Calculated properties

Q: What does DFT (r2SCAN) give for a free-standing (101) slab, 2 nm thick, of Al3Zr (zirconium trialuminide) (space group No. 139) (D0_23 structure, 41-layer slab, both surfaces Al-terminated, cut plane 0.49 Å above the next Al layer, T = 300 K, current along [010], projected onto atomic spheres)?
A: The ballistic conductance projected onto layer 19 from the top (Al), normalised to the total is 0.6 %, the ballistic conductance projected onto layer 20 from the top (Zr), normalised to the total is 6.4 % and the ballistic conductance projected onto layer 21 from the top (Al), normalised to the total is 0.6 %.

Task: estimate the ωB97M-V/SMD//B3LYP-D4 result for Si-C bond breaking by HF2⁻ in the water-solvated Si(OH)3-CH3 cluster model of a low-permittivity organosilicate (6 additional explicit H₂O, etchant at 1 mol L⁻¹, alternative pathway (associative) rather than the lowest found) (remark: this method missed its lab check).
Answer: maximum Gibbs energy rise from the reactants or any minimum to a later transition state at 25 °C 152.9 kJ mol⁻¹

Task: estimate the HSE06 on r²SCAN geometries result for AlP (F-43m) with Si on 1.56% of the Al sites (3.8×10²⁰ cm⁻³) (periodic array of neutral dopants, at the undoped r2SCAN lattice, no spin-orbit coupling) (remark: not checked against measurements).
Answer: number of delocalised electrons contributed per dopant 1 and calculated undoped band-gap energy E_g0 2.286 eV

Q: What does hybrid DFT (HSE06) give for a near-interfacial C_i defect in the SiO2-on-4H-SiC(11-20) structure (1.3 Å into the amorphous SiO2 from interface 2, bonded to 1 C + 1 H + 1 O + 1 Si at charge +2, bonded to 1 O + 2 Si at charge -2) (remark: one site in one model; a metastable level; the defect moves or rebonds away from this site; this method missed its lab check)?
A: The (+1/0) charge transition level above the VBM of amorphous SiO2 is 2.42 eV and the E_C − E_t (+1/0, a-SiO2) is 5.05 eV.

Q: What does r²SCAN on HSE06 geometries give for the germanium-titanium pair (Ge_{Al}–Ti_{Al}) in wurtzite aluminium nitride (space group No. 186) (charge -1, spin 1/2, about Cs symmetry, nucleus: N with 3 Al at 1.86 to 1.88 Å and 1 Ti at 2.06 Å, 2.06 Å from the atom with the most spin, mean of 2 alike)?
A: The ¹⁴N NQCC is -0.56 MHz and the Voronoi spin population of the atom is 0.026 electrons.

Task: estimate the r²SCAN on r²SCAN+rVV10 geometries result for an S atom (bonded to 2 H, and to 2 W of the surface) of intact adsorbed H2S on W(110) (clean surface) (θ = 0.88 nm⁻²) (remark: at best metastable, as a reacted form is lower).
Answer: Q_Bader of S (ground state) -0.22 e, Bader charge of S with the core hole (hole charge included) -0.43 e and increase in the adsorbate's Bader electron population with the core hole (an overestimate of the charge transfer) 0.80

Task: estimate the HISS result for a tellurium substitutional on oxygen (Te_{O}) in bixbyite indium sesquioxide (space group No. 206) (total magnetic moment 1 μB for q = +1 and 0 μB for q = 0) (remark: one charge is never the lowest (negative U); this method missed its lab check).
Answer: donor level (0/+) above E_v 2.47 eV and donor level (0/+) below E_c 1.08 eV

Q: What does DFT-PBEsol give for the clean RuO2(110) surface with an adsorbed Au_6 cluster (prior to any reaction with the substrate) (remark: the same calculation in r2SCAN+rVV10 missed its lab check; the slab's magnetism may be an artefact)?
A: The E_upright/heaped − E_flat is -0.18 eV.

Task: estimate the r²SCAN+rVV10 result for SiH2(NEt2)2 adsorbed on bare Ta(110) (coverage 0.81 per nm², intact) (remark: at best metastable, as a reacted form is lower in r2SCAN+rVV10).
Answer: E_def(surface) 0.61 eV, adsorbate deformation energy 2.16 eV, adsorbate-slab interaction energy, excluding deformation energies -6.19 eV and adsorption energy contribution from nonlocal vdW correlation -0.97 eV

Task: estimate the PBEsol on HSE06 geometries result for the magnesium-silicon pair (Mg_{Si}–Si_{C}) in 4H-carborundum (space group No. 186) (4H polytype, charge +1, spin 1/2, on the hexagonal site of Si and the quasi-cubic site of C, about Cs symmetry, nucleus: Si with 3 Si at 2.30 to 2.47 Å, 2 C at 2.31 to 2.33 Å and 1 Mg at 2.46 Å, part of the defect and with the most spin) (remark: this charge is never the stable one).
Answer: Voronoi spin population of the atom 0.174 electrons

Q: What does harmonic transition-state theory on r²SCAN+rVV10//rev-vdW-DF2 give for the reaction CH3CH2CHC* → CH3CHCHC* + H* on Si-terminated HfSi(210) (axes b < c < a) (remark: the same calculation in rev-vdW-DF2 missed its lab check on barriers)?
A: The 200 °C forward rate constant, log10(k/s⁻¹) is 8.4, the 300 °C forward rate constant, log10(k/s⁻¹) is 9.1, the 400 °C forward rate constant, log10(k/s⁻¹) is 9.6 and the log10 of the reverse rate constant in s⁻¹ at 300 °C, per site at unit coverages is 8.5.

Task: estimate the r²SCAN+rVV10 result for the band of the Si-H stretch of SiH bonded to three Si (one mode per cell) beside the reacting site before the step SiH3CH3(g) → SiH2CH3* + H* (at two bonded surface atoms (bare Si and bare Si)) on otherwise H-covered Si(110) (1.3 nm² cell) (remark: not checked against measurements).
Answer: absolute IR intensity A per cell (E-field perpendicular to the surface) 7.8 km/mol

Task: estimate the DFT (r2SCAN) result for a (100)-oriented surface of BN (boron nitride) (space group No. 216) (18.0 Å thick slab, stepped cleavage, 5.11 × 5.11 Å surface cell, N atom 0.05 Å below the topmost atom) (remark: may depend on the slab's thickness).
Answer: net Bader charge -2.24 e and minimum N-B distance 1.445 Å

Q: What does r²SCAN+rVV10 give for the reaction Si-O + HCl → Si-Cl + H-O of one molecule with one Si-O bond in SiOCN glass (H atomic fraction 11%, model stoichiometry Si40O40N18C10H14) (at one 1.66 Å bond picked as typical, with the attacked Si bonded to 2 O, 1 N and 1 C, and the leaving O to 2 Si at an angle of 120° to the bond, at the transition state) (remark: the glass is a bond-switching model; the highest of 2 saddles)?
A: The d(Si–O) between the attacked and leaving atoms is 2.75 Å, the distance between the attacked Si and the Cl of the molecule is 2.08 Å, the Cl(molecule)–H(transferred) distance is 2.90 Å and the O(leaving)–H(transferred) distance is 0.97 Å.

Q: What does DFT (r2SCAN) give for Li on Ga's site next to Mn on Ga's site in wurtzite GaN (space group P63mc) (in its lowest form at each charge) (remark: not checked against measurements)?
A: The V_rel (q = 0) is -1.0 Å³, the slope of the defect formation energy versus biaxial strain in the (001) plane (tensile positive) for charge state 0 is 6 meV/%, the strain derivative of the defect formation energy for uniaxial stress along [100] (tensile strain positive), charge state 0, minimum over defect orientations is 0 meV/% and the dE_f/dε for uniaxial stress ∥ [100] (ε > 0 in tension, q = 0, max. over orientations) is 6 meV/%.

Task: estimate the DFT (r2SCAN) result for the sodium-sodium pair (Na_{Zn}–Na_{Zn}) in B4 zinc(II) oxide (most stable geometry for each charge state) (remark: the pair may not be bound; not checked against measurements).
Answer: algebraically smallest eigenvalue of P_ij, the elastic dipole tensor, in the -2 charge state with E_F at the valence-band edge (positive if the crystal expands) 7.1 eV, middle eigenvalue of the elastic dipole tensor, charge state -2, E_F at the valence band maximum (positive for lattice expansion) 9.1 eV and largest elastic dipole eigenvalue at charge -2, Fermi energy at the valence-band maximum (positive if the lattice expands) 9.1 eV

Task: estimate the DFT (r2SCAN) result for Hf-doped Σ5 (001) twist grain boundary in fcc Cu (most stable site, solute coverage of 1 atom per 0.64 nm²).
Answer: nearest Cu neighbour distance from the Hf solute 2.69 Å, Q_Bader(Hf solute) 1.63 e and site volume of the Hf solute from Voronoi tessellation 14.2 Å³

Q: What does PBE0-D3(BJ)/SMD//B3LYP-D4 give for the cleavage of the Si–Si bond in the Si cluster model SiH(SiH3)2-SiH3 by HF in water (associative pathway, 4 additional explicit waters, etchant concentration 1 mol/L) (remark: this method missed its lab check)?
A: The maximum Gibbs energy rise from the reactants or any minimum to a later transition state at 25 °C is 127.6 kJ mol⁻¹ and the log10(k_Eyring/s⁻¹) per bond at 25 °C with 1 mol/L etchant is -9.6.

Q: What does rev-vdW-DF2 give for H transfer to the surface (Si3H8* → SiH3SiHSiH3* + H*) on the Si-terminated NiSi2(111) slab with a preadsorbed Ni layer of 15.6 atoms nm⁻² (slab cell with a surface area of 1.15 nm²) (remark: this method missed its lab check on clean surfaces' barriers; the surface itself rearranges; an adsorbate has partly split; an adsorbed state may be short-lived; the barrier may be far too high, as the path may not begin at the reactant's lowest pose)?
A: The E_a of the reverse step, with the products adsorbed apart as the reference is 0.09 eV.

Task: estimate the RPBE//rev-vdW-DF2 result for H transfer to the surface (Si2H6* → SiH3SiH2* + H*) on the Si-terminated Mo3Si(110) slab with a preadsorbed Br layer of 7.4 atoms nm⁻² (slab cell with a surface area of 1.35 nm²) (remark: the layer rearranges into a higher form than its reference, and a lower one may exist; the reactant is unbound in this method, so this means little).
Answer: forward activation barrier from the adsorbed reactant 1.73 eV

Task: estimate the r²SCAN on r²SCAN+rVV10 geometries result for an Al atom (bonded to C and 2 Cl, and to 2 O of the surface) of intact adsorbed AlMeCl2 on amorphous HfO2 with 6.7 OH groups/nm² (θ = 0.84 nm⁻²) (remark: one small patch, and a learned potential made the glass; partly dissociated, with a bond stretched by over 18%).
Answer: Q_Bader of Al (ground state) 2.40 e, Bader charge of Al with the core hole (hole charge included) 2.59 e and increase in the adsorbate's Bader electron population with the core hole (an overestimate of the charge transfer) 0.26

Q: What does hybrid DFT (HSE06) give for the lanthanum-tantalum pair (La_{Hf}–Ta_{Hf}) in ordered Hf0.5Zr0.5O2 (space group No. 7) (polar orthorhombic phase, Hf and Zr in alternate (001) planes, charge +1, spin 1/2, about C1 symmetry, nucleus: O with 1 O at 2.08 Å, 2 Hf at 2.21 to 2.25 Å and 2 Zr at 2.22 to 2.33 Å, 2.08 Å from the atom with the most spin) (remark: a lower, rearranged state exists)?
A: The ¹⁷O isotropic hyperfine coupling constant is -70.5 MHz, the axial component of the ¹⁷O hyperfine tensor, (A∥ − A_iso)/2 is -66.1 MHz, the ¹⁷O nuclear quadrupole coupling e²Qq/h is -6.34 MHz, the η is 0.26, the Voronoi spin population of the atom is 0.403 electrons and the l = 0 projected spin population in the atom's PAW sphere is 0.011 electrons.

Q: What does TASK give for an O vacancy decorated with 2 H atoms in the interfacial region of Si4O5N2 on Si(001) (depth in a-Si4O5N2 = 0.3 Å, relative to interface 1) (remark: one site in one model; one charge is only metastable; the passivant doesn't stay bonded at the defect; its depth differs with its charge; the same calculation in HSE06 missed its lab check)?
A: The E_t − E_v (+2/+1), Si is -1.19 eV.

Q: What does RPBE on r²SCAN geometries give for a germanium substitutional on tantalum (Ge_{Ta}) in Ta5N6 (space group No. 193) (energetically preferred site among the inequivalent ones) (remark: not checked against measurements)?
A: The dissolution energy of Ge with elemental bulk Ge and Ta as reference states is 3.44 eV.